Calculated properties

crystal, space group, theory, bulk elastic modulus [GPa]
Ga6AlBi7, R3m, PET-MAD-S 1.6 (machine-learned potential), 43
MoNi2, Fd-3m, EAM (force field), 157
Rb2OsO2F4, C2/m, SevenNet-l3i5 (machine-learned potential), 21
Y2Co3RuP4, "C222, No. 21", PET-OMat-S (machine-learned potential), 152
SrPdAl3, I4mm, PET-OMat-S (machine-learned potential), 67
Ta4Pt, "I4/m, No. 87", PBEsol, 230
BaSrRhNiO6, "F-43m, No. 216", HSE06, 143
CaMgZn2Al2, "P-3m1, No. 164", PBEsol, 55